Simulation summary

decomposition of *Ru(CH2CHCHCH2)(CO)3 to *Ru(CH2CHCHCH2)(CO)2 and *CO on NH-modified Ru(0001) (NH coverage 7.5 nm⁻²), 1.59 nm² cell by rev-vdW-DF2 (remark: this method missed its lab check on clean surfaces' barriers; the layer has a lower arrangement that the search missed; it binds differently on the clean surface) => change in apparent activation energy relative to the clean surface, both measured from the gas phase 0.88 eV
alpha-Al2O3 (R-3c), Si on Al's site, net spin 0 μB at charge -1 and 1 μB at charge -2 by DD-r²SCAN (remark: it has rearranged away from the named sites; from an extrapolated curve; such values missed their lab check) => lattice relaxation energy in charge state -2, starting from the relaxed structure of charge state -1 2.93 eV, Huang–Rhys factor in charge state -2, starting from the geometry of charge state -1 66
silicon (111) terminated atop every surface silicon atom by hydrogen, with 5.2 hydrogen per nm² exchanged for fluorine, one impact of a neutral 50 eV Ar atom, incident along the normal, aimed at a point 0.1 Å from the highest Si atom, on a line that passes 0.10 Å from H 1.5 Å above the top and 0.10 Å from Si at the top, slab at 0 K, depths below the host's highest atom, negative above it by r²SCAN molecular dynamics (remark: one trajectory, not a mean) => ΔE_pot at 386 fs 12.98 eV
rearranged form of bare monoclinic HfO2(001), then modified (added HCl: 0.9 per nm²), recoil ejection of HfCl from the surface, kick along the outward normal to the group HfCl as a whole with ligands that it shared with its neighbours, which has 5 Hf-O and 1 Cl-Hf bonds to the surface and whose Hf lies 1.97 Å below the highest atom, 1.06 nm² cell at 0 K by HSE06 on r²SCAN geometries (remark: not checked against measurements) => unrelaxed removal energy of neutral HfCl (all atoms fixed) 20.69 eV